r²SCAN-L run on hafnium nickel silicide (Hf2NiSi3) (space group Fmmm), neutral Ni vacancy, 36-atom cell, from the pure elements (remark: doubtful: it includes the strain energy of another functional's geometry) finished: defect formation enthalpy ΔH_f = 1.17 eV
DFT (r2SCAN) run on Y4CoGa3 intermetallic (space group Pmm2), neutral Co-on-Ga antisite defect (site 2 of 3), 32-atom cell, from the pure elements finished: defect formation enthalpy ΔH_f = 1.84 eV
SevenNet-l3i5 (machine-learned potential) run on SnSi2Ge3 (space group P-4m2), neutral Si vacancy (site 2 of 2), 24-atom cell, from the pure elements finished: defect formation enthalpy ΔH_f = 0.82 eV
DFT (PBEsol) run on Sc3MnAl3Si2 (space group P31m), neutral Sc vacancy, 27-atom cell, from the pure elements (remark: not the ground state) finished: defect formation enthalpy ΔH_f = 3.51 eV
DFT (r2SCAN) run on Ti3Nb2Ge3 (space group P63/mcm), neutral Ge vacancy, 32-atom cell, from the pure elements finished: defect formation enthalpy ΔH_f = 3.78 eV
PET-MAD-S 1.6 (machine-learned potential) run on La2PtZn3Ga4 (space group P-4m2), neutral Zn interstitial, 30-atom cell, from the pure elements finished: defect formation enthalpy ΔH_f = 1.48 eV
DFT (r2SCAN) run on Ru2Ni3CuAl6 intermetallic (space group P4mm), neutral Ru vacancy (site 2 of 2), 48-atom cell, from the pure elements finished: defect formation enthalpy ΔH_f = 1.54 eV
DFT (r2SCAN) run on NbMoCN (space group P-6m2), neutral Mo vacancy, 32-atom cell, from the pure elements finished: defect formation enthalpy ΔH_f = 3.85 eV
r²SCAN+rVV10 run on MgScCu2Ga2 intermetallic (space group P-3m1), neutral Mg-on-Cu antisite defect, 36-atom cell, from the pure elements finished: defect formation enthalpy ΔH_f = 0.63 eV
DFT (r2SCAN) run on Sc5CuZn4 intermetallic (space group P4/mmm), neutral Cu-on-Sc antisite defect (site 3 of 3), 40-atom cell, from the pure elements finished: defect formation enthalpy ΔH_f = 1.17 eV
DFT (r2SCAN) run on potassium strontium zinc sulfide (K2SrZn2S4) (space group C2/m), neutral Sr-on-K antisite defect, 27-atom cell, from the pure elements finished: defect formation enthalpy ΔH_f = 0.45 eV
hybrid DFT (HSE06) run on Mg9InSn2 intermetallic (space group P4/mmm), neutral In-on-Sn antisite defect, 24-atom cell, from the pure elements (remark: doubtful: it includes the strain energy of another functional's geometry) finished: defect formation enthalpy ΔH_f = 0.22 eV